compound, theory, remark, result
GaSb (001) with a Ni2B overlayer, r²SCAN with HSE06 band edges, this method failed its lab check, electron barrier 0.48 eV; hole barrier 0.06 eV
rutile-structured ZnF2 (100) covered by Ni (111), r²SCAN+rVV10 with HSE06 band edges, -, electron barrier 1.91 eV